Simulation summary

## low-density a-InGaZnO$_{4}$ model with ρ = 5.24 g·cm⁻³, O atom (bonded to 2 In and 2 Zn; 3.04 Å from the defect) at interstitial H (charge -1; as H on metal; nearest metals Ga at 1.6 Å, In at 2.7 Å, Ga at 2.7 Å, Ga at 2.9 Å and Zn at 2.9 Å)
r2SCAN results
remark: not checked against measurements; a learned potential made the glass; usually not the lowest form at this charge; without the cell's charged background, about 0.2 eV higher per unit of positive charge; with the core hole its sign may differ
initial-state O 1s core-level binding energy shift relative to the O average in the defect-free film: 0.33 eV
initial-state chemical shift of the O 1s XPS binding energy from the same atom's defect-free value: -0.13 eV